r²SCAN+rVV10 run on CsSbSe2 [P21/c], (100) surface, ending in Sb over Se finished: average surface stress (fxx + fyy)/2 (positive in tension) = 0.2 N/m
r2SCAN run on orthorhombic Sr8Cu3In4N5(011) surface [Immm], terminated by Sr over In finished: average surface stress (fxx + fyy)/2 (positive in tension) = 1.0 N/m
r2SCAN run on Sr2Ca(PO4)2 [R-3m], (0001) surface, ending in Sr over 3 O finished: average surface stress (fxx + fyy)/2 (positive in tension) = 0.3 N/m
r2SCAN run on orthorhombic V3Sn(001) surface [Cmcm], terminated by V3Sn over V3Sn finished: average surface stress (fxx + fyy)/2 (positive in tension) = 1.5 N/m
r2SCAN run on trigonal SrZn2As2(10-12) surface [P-3m1], terminated by a half layer of Sr over Zn finished: average surface stress (fxx + fyy)/2 (positive in tension) = 0.2 N/m
r2SCAN run on tetragonal Y2IrAgC(001) surface [P4/mmm], terminated by a half layer of IrAg over Y2C finished: average surface stress (fxx + fyy)/2 (positive in tension) = 1.0 N/m
r²SCAN+U+rVV10 run on NH4CoPO4·H2O [Pmn21], (110) surface, ending in H over half a plane of H, O and O finished: average surface stress (fxx + fyy)/2 (positive in tension) = 0.1 N/m
r2SCAN run on orthorhombic Gd2RuB6(041) surface [Pbam], terminated by B over 2 B finished: average surface stress (fxx + fyy)/2 (positive in tension) = 2.6 N/m
r²SCAN+rVV10 run on orthorhombic SrAg2SiSe4(011) surface [I222], terminated by a half layer of Sr over Se finished: average surface stress (fxx + fyy)/2 (positive in tension) = 0.3 N/m
r2SCAN run on hexagonal Pt2Si3(10-10) surface [P63/mmc], terminated by a half layer of Si over PtSi finished: average surface stress (fxx + fyy)/2 (positive in tension) = -0.8 N/m
r2SCAN run on triclinic La5MgRe3O16(112) surface [P-1], terminated by 2 O over O finished: average surface stress (fxx + fyy)/2 (positive in tension) = 0.8 N/m
r2SCAN run on orthorhombic Sr2RuO5(101) surface [Pnma], terminated by 2 O over Sr, O and Sr2RuO3 finished: average surface stress (fxx + fyy)/2 (positive in tension) = 0.4 N/m
r2SCAN run on hexagonal Ni3Sn(10-11) surface [P63/mmc], terminated by 2 Ni over NiSn finished: average surface stress (fxx + fyy)/2 (positive in tension) = 1.3 N/m
r2SCAN run on wurtz-stannite AgCd2GaS4(110) surface, terminated by Ag over S finished: average surface stress (fxx + fyy)/2 (positive in tension) = -0.2 N/m
r2SCAN run on Zr4O [R-3], (0001) surface, ending in 3 Zr over O, 3 Zr and O finished: average surface stress (fxx + fyy)/2 (positive in tension) = 1.3 N/m
r²SCAN+rVV10 run on AgZnInSe3 [Cm], (010) surface, ending in AgZnInSe3 over AgZnInSe3 finished: average surface stress (fxx + fyy)/2 (positive in tension) = 0.5 N/m